Simulation summary

P2 Se1 Ta2 Te1 in C2 / DFT (LDA) / density of states within about 0.4 eV of the Fermi level 0.444 states/eV per atom
Cd2 S1 Se1 in I4_1/amd, at p = 2 GPa / DFT-PBEsol (remark: without LO-TO splitting) / highest zone-center phonon 252 cm⁻¹
Co6 Pb2 Sn1 Zn3 in Immm / DFT (r2SCAN) / density of states within about 0.4 eV of the Fermi level 0.728 states/eV per atom / spin polarisation near the Fermi level -33.22 % / highest zone-centre vibration of the computed cell 223.1 cm⁻¹ / largest spin moment on one atom 0.855 μB / energy of mixing from Co2ZnSn and Co2ZnPb in the Fm-3m structure 1.277 meV/atom
Zn3Se2Te in Imm2, +1.5% biaxial strain in the (001) plane / DFT (r2SCAN) / static dielectric constant 10.2
CuPt-ordered Ga2AsSb in R3m, +1.5% biaxial strain in the (0001) plane / DFT (r2SCAN) / strain normal to the (0001) plane -0.636 %
Ba2 Fe1 Li1 in R3m / MACE-MPA-0 (machine-learned potential) / volume 39.4 Å³ per atom
Al2 B1 In1 N1 P3 in Cm / SCAN0 / calculated band gap 1.52 eV
Mo4 Nb2 W3 in P-3m1, -0.5% biaxial strain parallel to (0001) / HISS / density of states within about 0.2 eV of the Fermi level 0.265 states/eV per atom / energy relative to the unstrained cell 1.150 meV/atom / mean in-plane stress, positive in tension -2.158 GPa
Na1 O2 Y1 in P6_3/mmc, uniaxially strained by +1% along [11-20] / DFT-PBEsol / energy relative to the unstrained cell 0.869 meV/atom / uniaxial stress, positive in tension 1.999 GPa
Pd in Fm-3m / DFT (r2SCAN) / density of states within about 0.2 eV of the Fermi level 2.146 states/eV per atom / mean Fermi velocity 2.937 10⁵ m/s / Drude plasma energy (mean over directions) 7.304 eV / resistivity times mean free path, ρλ (mean over directions) 4.455 10⁻¹⁶ Ω m²; vs measured: plasma energy = 5.5 eV
Ag4CuAu3Bi4 in I-42m / hybrid DFT (HSE06) / volume 22.1 Å³ per atom
Ge1 Li2 Mg1 Te4 in I-4, +1% biaxial strain parallel to (001) / DFT-PBEsol / energy relative to the unstrained cell 0.393 meV/atom / mean in-plane stress, positive in tension 0.201 GPa